wurtzite Al0.75Sc0.25N with Zn on 12.5% of the cation sites and compensating vacancies on 4.17% of the N sites, stress-free, one quasi-random Al30Sc12Zn6N46 cell by HSE06 on r2SCAN+rVV10 geometries (remark: this method missed its lab check) => theoretical band gap (counting any defect levels) 2.21 eV
perovskite SrTiO₃ with 1 Ti replaced by Hf in a supercell of 4 formula units, (001) film at +3% biaxial strain, space group P2 by HSE06 on r2SCAN+rVV10 geometries (remark: not checked against measurements; for one orientation of the dopants) => theoretical band gap 4.24 eV
tetragonal (P42/nmc) HfO2 with Sc on 6.25% of the cation sites and compensating vacancies on 1.56% of the O sites, clamped to the polar phase's (001) plane at -2% biaxial strain, in its own lowest orientation, one quasi-random Hf30Sc2O63 cell by r²SCAN (remark: not checked against measurements) => theoretical band gap (counting any defect levels) 4.69 eV
polar orthorhombic (Pca21) Hf₀.₅Zr₀.₅O₂ with Ca on 3.12% of the cation sites and compensating vacancies on 1.56% of the O sites, (111) film at 0% biaxial strain, one quasi-random Zr16Hf15CaO63 cell, uniform polarization reversal with oxygen crossing the cation planes, through Pbcm by HSE06 on r2SCAN+rVV10 geometries => theoretical band gap (at the transition state) 4.91 eV
wurtzite-structure GaN containing 25 at.% magnesium and 25 at.% titanium relative to total cations, stress-free, one quasi-random Ga24Mg12Ti12N48 cell, uniform polarization reversal through the layered hexagonal structure by HSE06 on r2SCAN+rVV10 geometries => theoretical band gap (at the transition state) 2.06 eV
polar orthorhombic (Pca21) ZrO₂ with Co on 3.12% of the cation sites and compensating vacancies on 1.56% of the O sites, stress-free, one quasi-random Zr31CoO63 cell, uniform polarization reversal through the tetragonal structure by HSE06 on r2SCAN+rVV10 geometries => theoretical band gap (at the transition state) 4.52 eV
polar orthorhombic (Pca21) ZrO₂ with Ti on 6.25% of the cation sites, clamped to the polar phase's (111) plane at -2% biaxial strain, in its own lowest orientation, one quasi-random Zr30Ti2O64 cell by HSE06 on r2SCAN+rVV10 geometries (remark: not checked against measurements) => theoretical band gap (counting any defect levels) 4.74 eV
ZrO₂:(Al,F) in the polar Pca2₁ phase, 6.25% cation-site Al and 3.12% anion-site F, stress-free, one quasi-random Zr30Al2O62F2 cell by PBEsol (remark: not checked against measurements) => theoretical band gap (counting any defect levels) 3.91 eV
MoSe₂/H-WSTe heterobilayer (AbA CbC stacking, Janus layer Te–W–S, all listed bottom to top), sites lettered from the bottom, anions in capitals, strained to a common lattice by optB86b-vdW (remark: not checked against measurements) => theoretical band gap 0.68 eV
In,Nb-codoped polar orthorhombic ZrO₂ (Pca2₁) with 3.12% In and 3.12% Nb on the cation sites, stress-free, one quasi-random Zr30InNbO64 cell, uniform polarization reversal with oxygen crossing the cation planes, through Pbcm by HSE06 on r2SCAN+rVV10 geometries => theoretical band gap (at the transition state) 4.80 eV
coherent rutile TiO₂/SiO₂ multilayer with periodic (101) stacking, 2 and 2 cation planes in turn, stress-free, space group P21/c by DD-PBE0 on r2SCAN+rVV10 geometries (remark: not checked against measurements) => theoretical band gap 3.62 eV
antipolar orthorhombic ZrO₂ (Pbca) with 6.25 cat.% Gd, 6.25 cat.% Ga and charge-compensating oxygen vacancies (3.12% of O sites), stress-free, one quasi-random Zr28Gd2Ga2O62 cell by HSE06 on r2SCAN+rVV10 geometries (remark: not checked against measurements; 4f levels left out) => theoretical band gap (counting any defect levels) 5.21 eV